{"formula": "CoTa2B2", "sg": "Immm, #71", "xc": "PET-OMat-S (machine-learned potential)", "shear modulus (Hill average) [GPa]": 167.7, "Young's modulus (Hill average) [GPa]": 414.6, "Poisson's ratio (Hill average)": 0.236, "longitudinal speed of sound in a polycrystal [km/s]": 6.056, "transverse speed of sound in a polycrystal [km/s]": 3.560, "elastic Debye temperature [K]": 526.6}
{"formula": "argon (Ar)", "sg": "Im-3m, #229", "case": "at 2 GPa", "xc": "HSE06+D3", "lattice constant a [Å]": 3.971, "density [g/cm³]": 2.119, "mean distance to the nearest neighbour [Å]": 3.439, "mean distance from the Ar site to its 8 nearest neighbours [Å]": 3.439, "expt.": "Ar (solid, Fm-3m) at ambient pressure: density 1.622 g/cm³ (solid at melting point)"}
{"formula": "Ga2Cu2S3Te", "sg": "C2, #5", "xc": "PBEsol+D3(BJ)", "mean electron effective mass [m_e]": 0.11}
{"formula": "NiTa3W2", "sg": "P4/mmm, #123", "xc": "r²SCAN+rVV10", "volume [Å³/atom]": 15.9}
{"formula": "NiCo3Nb2Si4", "sg": "P-4m2, #115", "xc": "r2SCAN", "calculated band gap [eV]": 0.00}
{"formula": "Zr5Cu2In", "sg": "I4/mmm", "xc": "PET-OMat-S (machine-learned potential)", "lowest optical phonon at the zone centre (negative if imaginary) [cm⁻¹]": 72.90}
{"formula": "GaAl3Ru4Mn4Nb4", "sg": "P-43m, #215", "xc": "MS-PBEl", "density of states within about 0.4 eV of the Fermi level [states/eV per atom]": 0.488, "spin polarisation near the Fermi level [%]": -82.50, "largest spin moment on one atom [μB]": 1.081}
{"formula": "Pd3V", "sg": "P63/mmc, #194", "case": "-0.75% biaxial strain in the (0001) plane", "xc": "HSE06", "net magnetic moment [μB/atom]": 0.45}
{"formula": "Ca2Ag", "sg": "P-62m", "xc": "HSE06", "remark": "doubtful", "density of states within about 0.2 eV of the Fermi level [states/eV per atom]": 0.431}
{"formula": "Al2PtIrMg4", "sg": "P-6m2, #187", "case": "at 6 GPa", "xc": "PBEsol", "volume [Å³/atom]": 16.5}
{"formula": "copper germanium sulfide (Cu2GeS3)", "sg": "Imm2, #44", "case": "+1.5% biaxial strain in the (100) plane", "xc": "PET-OMAD-S (machine-learned potential)", "volume [Å³/atom]": 18.2}
{"formula": "Ti2S2SeTe", "sg": "Pm, #6", "xc": "r²SCAN+rVV10", "formation energy [eV/atom]": -1.18}
{"formula": "Ge2Si2C", "sg": "Imm2, #44", "case": "at 4 GPa", "xc": "GFN1-xTB (tight binding)", "density of states within about 0.2 eV of the Fermi level [states/eV per atom]": 0.108}
{"formula": "BaRu2SiP", "sg": "I4mm", "case": "-1% uniaxial strain along [001]", "xc": "r²SCAN+SOC", "density of states within about 0.2 eV of the Fermi level [states/eV per atom]": 0.403, "energy relative to the unstrained cell [meV/atom]": 0.314, "uniaxial stress, positive in tension [GPa]": -0.590}
{"formula": "La2CuSn6", "sg": "Amm2", "xc": "r2SCAN", "volume [Å³/atom]": 27.1}
{"formula": "Sr4SeTe3", "sg": "Cmmm, #65", "case": "+2.4% uniaxial strain along [100]", "xc": "PBEsol+D3", "hole mass (harmonic mean over directions) [m_e]": 0.369}